DFT results

Calculations on P on the In site in zinc-blende indium phosphide (charge 0, C3v symmetry, local vibrational mode: the 3rd highest of 6, mostly of atoms other than the defect's P, in a phonon gap) with HSE06 at r2SCAN's lattice (remark: its lab check passed, but had no case like this) yield a harmonic wavenumber for a supercell of 64 lattice sites with single-k-point sampling of 278 1/cm. Calculations on Si-site P complexed with H in the vicinity of the Si(001)–Si4O5N2 interface (7.7 Å from interface 1 on the Si side) with HSE06 (remark: one site in one model; not checked against measurements) yield a ΔE_pass (molecular H2 reference, E_F at Si midgap, negative if exothermic) of 1.07 eV.